Computed values

dissociation of adsorbed CH2CH into adsorbed C2H2 and H on the Al/Co-terminated CoAl(110) surface by optB88-vdW//rev-vdW-DF2 (remark: the same calculation in rev-vdW-DF2 missed its lab check) => ETS − EIS, with the adsorbed reactant as initial state 0.52 eV
Al(CH3)Cl2 adsorbed on Al-terminated Al3Ti(110) by r2SCAN+rVV10//rev-vdW-DF2 (remark: the same calculation in rev-vdW-DF2 missed its lab check) => adsorption energy, with more negative values meaning stronger binding -1.87 eV, ΔE_form (ref. Al(s), CH4(g), HCl(g), H2(g)) -3.42 eV
WCl5 adsorbed on the bare a-InGaZnO4 surface (a = amorphous), molecularly adsorbed at 0.86 per nm² by r2SCAN+rVV10 (remark: partly dissociated, with a bond stretched by over 18%; one small patch, and a learned potential made the glass; a bond of the surface opens) => shortest Cl_ads–Zn_surf bond distance 2.31 Å, shortest Cl_ads–Ga_surf bond distance 2.20 Å, shortest W_ads–O_surf bond distance 1.79 Å, largest change in W-Cl bond length on adsorption 0.430 Å
the gas-phase dissociative ionization e⁻ + Cu(acac)(NH3) → Cu(NH3) + acac⁺ (rearranged) + 2 e⁻, acac: acetylacetonato by r2SCAN-D4//ωB97X-D3(BJ) (remark: not checked against measurements) => reaction threshold energy from thermochemistry at 0 K 12.49 eV